## orthorhombic AgW6 in No. 69, (100) biaxial strain, ε = +1.6%
r2SCAN+rVV10 results
density of states within about 0.2 eV of the Fermi energy: 0.501 states/eV per atom